the reaction Ru(chd)(CO)3* → Ru(CO)3* + chd* on Ru(0001), chd: 1,3-cyclohexadiene by rev-vdW-DF2 (remark: this method puts whole depositions too far uphill) → reaction energy (each species adsorbed separately) -0.57 eV